Relaxed structures from a DFT study of a 4-layer stack of WSi2N4 in AbBcBbA BcCaCcB CaAbAaC BcCaCcB stacking; sites lettered from the bottom, anions in capitals

They can include metastable forms, forms that only their symmetry keeps from distorting, and reference structures, such as a clean host or a free molecule. Many lattices were held, and may come from another functional.

A free-standing sheet (16 N, 8 Si and 4 W atoms), relaxed in r2SCAN+rVV10:
28
Lattice="2.5073 -1.4476 0 2.5073 1.4476 0 0 0 52" pbc="T T F"
N 0 0 7.592
Si 1.672 0 8.083
N 1.672 0 9.817
W 3.343 0 11.073
N 1.672 0 12.328
Si 1.672 0 14.062
N 0 0 14.551
N 1.672 0 17.547
Si 3.343 0 18.037
N 3.343 0 19.77
W 0 0 21.026
N 3.343 0 22.281
Si 3.343 0 24.015
N 1.672 0 24.503
N 3.343 0 27.496
Si 0 0 27.986
N 0 0 29.719
W 1.672 0 30.975
N 0 0 32.23
Si 0 0 33.963
N 3.343 0 34.453
N 1.672 0 37.449
Si 3.343 0 37.938
N 3.343 0 39.672
W 0 0 40.927
N 3.343 0 42.183
Si 3.343 0 43.917
N 1.672 0 44.408

A free-standing sheet (16 N, 8 Si and 4 W atoms), relaxed in rev-vdW-DF2:
28
Lattice="2.5192 -1.4544 0 2.5192 1.4544 0 0 0 52" pbc="T T F"
N 0 0 7.516
Si 1.679 0 8.013
N 1.679 0 9.758
W 3.359 0 11.014
N 1.679 0 12.27
Si 1.679 0 14.014
N 0 0 14.51
N 1.679 0 17.507
Si 3.359 0 18.005
N 3.359 0 19.749
W 0 0 21.005
N 3.359 0 22.261
Si 3.359 0 24.005
N 1.679 0 24.501
N 3.359 0 27.498
Si 0 0 27.995
N 0 0 29.74
W 1.679 0 30.995
N 0 0 32.251
Si 0 0 33.996
N 3.359 0 34.493
N 1.679 0 37.489
Si 3.359 0 37.986
N 3.359 0 39.73
W 0 0 40.986
N 3.359 0 42.242
Si 3.359 0 43.986
N 1.679 0 44.484

A free-standing sheet (16 N, 8 Si and 4 W atoms), relaxed in optB86b-vdW:
28
Lattice="2.5187 -1.4542 0 2.5187 1.4542 0 0 0 52" pbc="T T F"
N 0 0 7.514
Si 1.679 0 8.015
N 1.679 0 9.76
W 3.358 0 11.016
N 1.679 0 12.272
Si 1.679 0 14.017
N 0 0 14.516
N 1.679 0 17.504
Si 3.358 0 18.004
N 3.358 0 19.749
W 0 0 21.005
N 3.358 0 22.261
Si 3.358 0 24.006
N 1.679 0 24.505
N 3.358 0 27.494
Si 0 0 27.994
N 0 0 29.739
W 1.679 0 30.995
N 0 0 32.251
Si 0 0 33.996
N 3.358 0 34.496
N 1.679 0 37.484
Si 3.358 0 37.983
N 3.358 0 39.728
W 0 0 40.984
N 3.358 0 42.24
Si 3.358 0 43.985
N 1.679 0 44.485

A free-standing sheet (16 N, 8 Si and 4 W atoms), relaxed in LDA:
28
Lattice="2.4984 -1.4425 0 2.4984 1.4425 0 0 0 52" pbc="T T F"
N 0 0 7.646
Si 1.666 0 8.137
N 1.666 0 9.869
W 3.331 0 11.111
N 1.666 0 12.353
Si 1.666 0 14.085
N 0 0 14.574
N 1.666 0 17.573
Si 3.331 0 18.064
N 3.331 0 19.796
W 0 0 21.037
N 3.331 0 22.279
Si 3.331 0 24.011
N 1.666 0 24.5
N 3.331 0 27.498
Si 0 0 27.989
N 0 0 29.721
W 1.666 0 30.962
N 0 0 32.204
Si 0 0 33.936
N 3.331 0 34.427
N 1.666 0 37.426
Si 3.331 0 37.915
N 3.331 0 39.648
W 0 0 40.89
N 3.331 0 42.131
Si 3.331 0 43.864
N 1.666 0 44.355
